* gaseous InF(OH)2, name: fluorodihydroxoindium: ωB97M-V//ωB97X-D3(BJ) In 5s contribution to the orbital occupied by the extra electron at the optimized anion geometry 42 %, In 5p contribution to the orbital occupied by the extra electron at the optimized anion geometry 22 %, O 2p contribution to the orbital occupied by the extra electron at the optimized anion geometry 17 %, F 2p contribution to the orbital occupied by the extra electron at the optimized anion geometry 6 %, contribution from outside the free atoms' occupied shells to the extra electron's orbital in the optimised anion 9 %, rms radius of the anion orbital holding the extra electron after geometry relaxation 1.9 Å
* gaseous InMeI, name: iodo(methyl)indium: ωB97M-V//ωB97X-D3(BJ) In 5s contribution to the orbital occupied by the extra electron at the optimized anion geometry 32 %, In 5p contribution to the orbital occupied by the extra electron at the optimized anion geometry 25 %, C 2p contribution to the orbital occupied by the extra electron at the optimized anion geometry 22 %, I 5p contribution to the orbital occupied by the extra electron at the optimized anion geometry 11 %, contribution from outside the free atoms' occupied shells to the extra electron's orbital in the optimised anion 5 %, rms radius of the anion orbital holding the extra electron after geometry relaxation 2.3 Å
* gaseous InCl3(OMe2), name: trichloro(dimethyl ether)indium: ωB97M-V//ωB97X-D3(BJ) In 5s contribution to the orbital occupied by the extra electron at the optimized anion geometry 43 %, Cl 3p contribution to the orbital occupied by the extra electron at the optimized anion geometry 35 %, In 5p contribution to the orbital occupied by the extra electron at the optimized anion geometry 15 %, contribution from outside the free atoms' occupied shells to the extra electron's orbital in the optimised anion 5 %, rms radius of the anion orbital holding the extra electron after geometry relaxation 2.2 Å